Calculated properties

With r2SCAN, we obtain for La<sub>3</sub>RuTe(010) surface (#12) (4.3 Å film) a N(E) within ~0.2 eV of E<sub>F</sub> of 0.823 states/eV per atom. Calculations on Cu<sub>2</sub>Ge<sub>3</sub>Sr<sub>3</sub>(001) surface (#63) (7.9 Å film) with HSE12s yield a N(E) within ~0.2 eV of E<sub>F</sub> of 0.765 states/eV per atom.